Computed values

Task: estimate the r2SCAN result for monoclinic Li7Mn3P5 in C2, No. 5.
Answer: magnetic moment 0.87 μB per atom

Task: estimate the r2SCAN+U result for rhombohedral MgV3O4 in R3m, No. 160.
Answer: magnetic moment 0.00 μB per atom

Q: What does r2SCAN give for monoclinic Ca5La2N10 in C2/m, No. 12?
A: The magnetic moment is 0.02 μB per atom.

Task: estimate the PBE result for NaCeTi2O6 in Pmc21.
Answer: magnetic moment 0.00 μB per atom

Q: What does r2SCAN give for trigonal BaSn2As2 in P-3m1, No. 164?
A: The magnetic moment is 0.00 μB per atom.

Q: What does HSE06 give for cristobalite-type boron phosphate in I-4, No. 82?
A: The magnetic moment is 0.00 μB per atom.

Q: What does r2SCAN+U give for monoclinic CoGa2F9 in C2/m, No. 12?
A: The magnetic moment is 0.00 μB per atom.

Q: What does r2SCAN+rVV10 give for cubic perovskite cesium cadmium fluoride in Pm-3m, No. 221?
A: The magnetic moment is 0.00 μB per atom.

Q: What does r2SCAN+rVV10 give for Y3AlC in Pm-3m?
A: The magnetic moment is 0.00 μB per atom.

Task: estimate the r2SCAN result for CaRh6As4 in P-6m2.
Answer: magnetic moment 0.00 μB per atom

Q: What does r2SCAN give for orthorhombic CrOsP in Pnma, No. 62?
A: The magnetic moment is 0.00 μB per atom.

Q: What does PBE give for EuIn2 in P6/mmm?
A: The magnetic moment is 2.41 μB per atom.